compound, space group, system, functional, ΔE vs. the undeformed cell [meV atom⁻¹], mean biaxial stress (tension positive) [GPa]
RbK2NaBr4, P2/m, +1.5% biaxial strain in the (001) plane, optPBE-vdW, 0.903, 0.316
Ta₂CrFe, Fm3̄m, "+3% biaxial strain in the (001) plane, other dimensions held", PET-OMat-S (machine-learned potential), 39.72, 13.67